Calculations on the gas-phase reaction YCp2(OEt) → YCp2 + OEt with a collision-limit estimate on ωB97M(2)//PBE0-D3(BJ) (remark: not checked against measurements) yield a log10 of an upper bound on the high-pressure rate constant in s⁻¹ at 200 °C of -33.1, a log10 of an upper bound on the high-pressure rate constant in s⁻¹ at 300 °C of -23.9 and a log10 of an upper bound on the high-pressure rate constant in s⁻¹ at 400 °C of -17.4. Calculations on HCHO adsorbed on Si-terminated NbSi2(10-12) with detailed balance with unit sticking on rev-vdW-DF2 (remark: this method missed its lab check on binding energies; the surface itself rearranges) yield a common logarithm of the desorption rate coefficient k_des in s⁻¹ at 200 °C of -1.9, a common logarithm of the desorption rate coefficient k_des in s⁻¹ at 300 °C of 1.5 and a common logarithm of the desorption rate coefficient k_des in s⁻¹ at 400 °C of 3.8. With rev-vdW-DF2, we obtain for one chlorine atom incorporated on the aluminum sublattice of RuAl at 4.2 Å below the Al/Ru-terminated (110) face (remark: this method missed its lab check on pure metals) a substitutional formation energy E_f (μ_Cl from gaseous HCl minus 1/2 H2, μ_Al from bulk solid Al) of 4.71 eV. Calculations on Mg_In with added H near the a-HfO2/a-In2O3 interface (distance from interface 1 into the amorphous In2O3: 3.0 Å) with HSE06 hybrid DFT (remark: one site in one model) yield a net spin magnetic moment in charge state 0 of 0.00 μB. With PBE0-D3(BJ)/SMD//B3LYP-D4, we obtain for the breaking of the Ga-O bond in [Ga(OH)3-OSi(OH)3]⁻ (a model cluster for gallium silicate) by H3PO4 in aqueous solution (3 additional explicit H₂O, etchant at 1 mol L⁻¹, path starting with binding of the new group at the metal center) (remark: this method missed its lab check; no saddle was found, so a constrained structure stands in for it; includes the metal's uptake of water; the metal may hold too few waters; forms with a further bridge, which can be much lower, were left out) a G(TS3, Ga-O breaking) − ΣG(isolated reactants) at 25 °C of -16.9 kJ/mol. With r2SCAN meta-GGA, we obtain for an O atom (bonded to 1 In and 2 Ga; 2.56 Å from the defect) at interstitial H (charge -1; as H on metal; nearest metals In at 1.8 Å, Ga at 1.9 Å, Ga at 2.5 Å, Ga at 2.8 Å and In at 3.8 Å) in amorphous InGaZnO4 (cooled at 3 K/ps) (remark: not checked against measurements; a learned potential made the glass; usually not the lowest form at this charge; includes a lasting rearrangement of the glass; without the cell's charged background, about 0.2 eV higher per unit of positive charge; with the core hole its sign may differ) an O 1s binding energy shift without final-state effects, relative to the O average in the defect-free film of 0.25 eV and an initial-state O 1s core-level binding energy shift relative to the same atom in the defect-free structure of -0.12 eV. Calculations on F2 adsorbate on the clean (111) surface of copper (coverage 1.14 per nm², reacted: split into 2 × F (on Cu), 1 F-F bond opened) with vdW-DF2 yield a length of the shortest adsorbate-to-surface F-Cu bond of 2.07 Å. Calculations on the reaction Ni(dmap)* → Ni(CH3N(CH3)CH2C(CH3)O)* + H* on Si-terminated NiSi2(111) (dmap: 1-dimethylamino-2-propoxide) with r²SCAN+rVV10//rev-vdW-DF2 (remark: the same calculation in rev-vdW-DF2 missed its lab check; the barrier may be too low, as DFT didn't follow the whole path) yield an activation energy from the adsorbed reactant of 1.57 eV. With transition-state theory on rev-vdW-DF2//r²SCAN+rVV10, we obtain for the reaction AsH3 → AsH2* + H* (opening one of the surface's Si-Ge bonds) on Si0.5Ge0.5(100)-(2×1), with one H on each dimer atom (1.22 nm² cell, gas at 10 Pa) (remark: this method missed its lab check on sticking probabilities; one random arrangement of the alloy) a log10(k/s⁻¹) from the adsorbed state at 250 °C of -4.9. Calculations on an O atom (in C9H24HfN3O3; bonded to O and C, and to Hf of the surface) of the adsorbed product of the step O-Hf(NEtMe)3* + O3 → O-Hf(NEtMe)2(NMeCHMe-OOOH)* (earlier: Hf(NEtMe)4 binds at O-H and loses NEtMe as HNEtMe) on hydroxylated (-111) surface of monoclinic HfO2 with 2.3 terminal and 2.3 bridging OH groups per nm² (coverage = 0.76/nm2) with r²SCAN on r²SCAN+rVV10 geometries (remark: the product may have lower forms) yield a net Bader charge of the oxygen atom in the ground state of -0.55 e. With ωB97M-V/C-PCM//B3LYP-D4, we obtain for the H3PO4-promoted aqueous hydrolysis of the Si-Si bond of Si(SiH3)(OH)2-SiH3 (Si cluster model) (3 more waters included explicitly, 1 mol dm⁻³ etchant, proceeds directly with no adduct) (remark: this method missed its lab check) a Gibbs energy change ΔG for forming the prereaction complex from the separated reactants at 25 °C of 14.5 kJ/mol, a G_TS1 − ΣG(isolated reactants) at 25 °C (forming Si–O and breaking Si–Si with H transfer) of 97.1 kJ/mol, a ΔG(INT) relative to isolated reactants (bond cleaved, new group on central atom, T = 25 °C) of 89.3 kJ/mol, a Gibbs free energy of TS2 (3 H transfers) relative to the separated reactants at 25 °C of 100.7 kJ/mol and a relative free energy of the product complex (PC) at 25 °C, with the sum of the isolated reactants set to zero of -102.1 kJ/mol. Calculations on the ligand transfer O* + NbCl5 → O-NbCl4* + Cl*, which hands Cl to a top Zn atom (originally bonded to 3 O) on bare wz-ZnO(10-10) (cell area 1.34 nm²) with r²SCAN+rVV10 yield a new Cl–Zn bond length in the product of 2.38 Å and a new Nb–O bond length in the product of 1.79 Å. Calculations on the initial complex formed between RhCl3 and HI in the gas phase before protolytic cleavage to RhCl2I and HCl (spin-zero state) with PW6B95-D3(BJ)//ωB97X-D3(BJ) (remark: not checked against measurements; a ground state's spin is unsure) yield a H − H(separated reactants) at 298 K of -54.0 kJ/mol. Calculations on the gas-phase ion-pair formation e⁻ + WCl5(OH) → WCl4(OH)⁺ + Cl⁻ + e⁻ with PBE0-D3(BJ)//ωB97X-D3(BJ) (remark: not checked against measurements) yield an E_th (thermochemical, 0 K) of 6.95 eV. Calculations on the ruthenium–xenon neutral-atom pair in isolation (most stable electronic state found within the spin-unrestricted approach) with scalar-relativistic r²SCAN yield a 2M_S at R = 2.8 Å of 4, a 2M_S at R = 3 Å of 4 and a 2M_S at R = 3.25 Å of 4. With LAK on r²SCAN geometries, we obtain for an In atom (bonded to 6 O; 2.25 Å from the defect) at an O vacancy holding one H (charge +1; as H on metal; the missing O was bonded to 1 In and 2 Ga; nearest metals Ga at 1.7 Å, Ga at 1.9 Å, In at 2.2 Å, Ga at 3.4 Å and In at 3.4 Å) in a-InGaZnO (In:Ga:Zn = 1:4:1) (remark: such values missed their lab check, which had only other elements; a learned potential made the glass; the sign means little, as η is near 1) a ¹¹⁵In quadrupole coupling C_Q (eQV_zz/h) of 171 MHz. Calculations on the fcc Ir(111) / D513 Ni2Al3(11-20) junction (bottom-to-top order, 11:2 surface-cell match, maximum strain 2.6%, 2° twist between close-packed rows of successive crystals) with PBEsol + Landauer transport (remark: the same calculation in r2SCAN missed its lab check on sharp joins of pure metals; an idealized interface) yield a specific resistance of 1.41 fΩ m², a mean probability of electron backscattering into the lower Ir for incidence from that side of 79.7 %, a mean electron reflection probability for incidence from the upper Ni2Al3 of 32.1 % and an areal Landauer conductance of 0.3954 ×10¹⁵ S/m². With r²SCAN+rVV10, we obtain for single Pt atom on suspended single-layer 1T-ZrS2 with one V_S in the top face (adsorbed from below) (remark: this method missed its lab check) a z (mid-plane of the sheet = 0) of -1.33 Å. Calculations on Lu5NiPb3 in No. 193 (at the r2SCAN equilibrium geometry) with r²SCAN + spin-orbit coupling yield a ballistic conductance per unit area across the (0001) plane of 0.369 ×10¹⁵ S/m², a ballistic conductance per unit area across the (10-10) plane of 0.229 ×10¹⁵ S/m², a ballistic conductance per unit area across the (11-20) plane of 0.228 ×10¹⁵ S/m² and a ballistic conductance per unit area across the (10-11) plane of 0.318 ×10¹⁵ S/m². Calculations on an O atom (bonded to 4 Zn at 1.92 to 1.95 Å) in amorphous Ga-Zn oxide (Ga:Zn = 1:5) (defect-free, quenched sample 2) with LAK on r²SCAN geometries (remark: such values missed their lab check; a learned potential made the glass) yield a C_Q (e²qQ/h) of ¹⁷O of 2.19 MHz. With r²SCAN ΔSCF on r²SCAN+rVV10 geometries, we obtain for an O atom (bonded to C and Hf; one of 2 alike) of intact adsorbed Hf(OMe)4 on Ru(0001), with a quarter layer of O in hcp hollows (2×2) (coverage 0.99 per nm²) (remark: not checked against measurements) a core-level O 1s binding-energy shift (relative to O bonded to C and Hf in gaseous Hf(OMe)4, after adding the adsorbate-free surface's work function) of -0.64 eV, an initial-state part of the O 1s shift (relative to O bonded to C and Hf in gaseous Hf(OMe)4, after adding the adsorbate-free surface's work function) of 1.02 eV and a final-state (screening) part of the O 1s shift (relative to O bonded to C and Hf in gaseous Hf(OMe)4, after adding the adsorbate-free surface's work function) of -1.66 eV. With harmonic transition-state theory on optB88-vdW//rev-vdW-DF2, we obtain for scission of surface-bound CCHCO into surface-bound CHC and CO on Rh(211) (remark: the same calculation in rev-vdW-DF2 missed its lab check on barriers) a log10(k_f/s⁻¹) at 200 °C of 9.2, a log10(k_f/s⁻¹) at 300 °C of 9.9, a log10(k_f/s⁻¹) at 400 °C of 10.4 and a log10 of the backward rate constant in site⁻¹ s⁻¹ at 300 °C and unit coverages of -0.4. With RPBE, we obtain for MoSi2 in No. 139 (C11b structure, (011)[100] shear, all other stress components relaxed) a shear stress based on instantaneous area at a shear strain γ of 1.4% of 2.58 GPa, a shear stress based on instantaneous area at a shear strain γ of 3.5% of 6.42 GPa, a shear stress based on instantaneous area at a shear strain γ of 7% of 12.5 GPa, a shear stress based on instantaneous area at a shear strain γ of 10.5% of 18.1 GPa and a shear stress based on instantaneous area at a shear strain γ of 14% of 22.4 GPa. Calculations on a top Zr atom (originally bonded to 6 F) carrying 1 CH3 (the surface has 1 F fewer) on glassy ZrF4 (cell area 1.39 nm²) with r²SCAN+rVV10 (remark: one site of one small amorphous model) yield a q_Bader(Zr) of 2.69 e, a summed ligand Bader charge of -0.44 e, a distance the Zr atom is displaced outwards of -0.01 Å, a shortest Zr–surface bond length of 2.11 Å and a number of remaining Zr–surface bonds of 5.